{"compound": "Mo2V3NbSi2", "space_group": "Pmm2", "system": "under uniaxial strain of +1% in the [010] direction", "method": "HSE06", "electronic DOS in a window of about ±0.2 eV centered on the Fermi energy [states/eV per atom]": 0.307, "strain energy E_s [meV atom⁻¹]": 1.669, "uniaxial stress (+ tensile, − compressive) [GPa]": 3.825}
{"compound": "Nb5Te2", "space_group": "I4/mmm", "system": "+2% (001) biaxial strain", "method": "r2SCAN+D3(BJ)", "electronic DOS in a window of about ±0.2 eV centered on the Fermi energy [states/eV per atom]": 0.806, "direction-averaged in-plane stress σ_ip (positive for tension) [GPa]": 5.157}
{"compound": "Ni3PdCo", "space_group": "Imm2", "method": "PBEsol", "electronic DOS in a window of about ±0.2 eV centered on the Fermi energy [states/eV per atom]": 1.356, "spin polarization P close to the Fermi level [%]": -76.44, "maximum local spin moment [μ_B]": 1.801}
{"compound": "AlB4NP4", "space_group": "R3m", "method": "MS2", "electronic DOS in a window of about ±0.2 eV centered on the Fermi energy [states/eV per atom]": 0.135}
{"compound": "Cr3Si-type PtV3", "method": "SCAN", "electronic DOS in a window of about ±0.2 eV centered on the Fermi energy [states/eV per atom]": 1.288}
{"compound": "Pt2YSi", "space_group": "P6_3/mmc", "method": "PBEsol", "electronic DOS in a window of about ±0.2 eV centered on the Fermi energy [states/eV per atom]": 0.416}
{"compound": "Zr6SiAs2", "space_group": "P-62m", "system": "in the Zr6SiSb2 lattice", "method": "HSE06", "electronic DOS in a window of about ±0.2 eV centered on the Fermi energy [states/eV per atom]": 0.273}
{"compound": "InPd3AuNi", "space_group": "P-6m2", "method": "TM", "remark": "doubtful: the average over energy may be far from the value at the Fermi level itself, and can even change the other way", "electronic DOS in a window of about ±0.2 eV centered on the Fermi energy [states/eV per atom]": 0.458}
{"compound": "CuAl2", "space_group": "P-3m1", "method": "LDA", "electronic DOS in a window of about ±0.2 eV centered on the Fermi energy [states/eV per atom]": 0.300}
{"compound": "AlPd6Ta", "space_group": "P4/mmm", "method": "PBEsol", "electronic DOS in a window of about ±0.2 eV centered on the Fermi energy [states/eV per atom]": 0.120}
{"compound": "CuRuW2Nb4", "space_group": "R-3m", "method": "HSE06", "electronic DOS in a window of about ±0.2 eV centered on the Fermi energy [states/eV per atom]": 0.447}
{"compound": "Y2Ru3Ag", "space_group": "R-3m", "method": "BEEF-vdW", "electronic DOS in a window of about ±0.2 eV centered on the Fermi energy [states/eV per atom]": 1.202}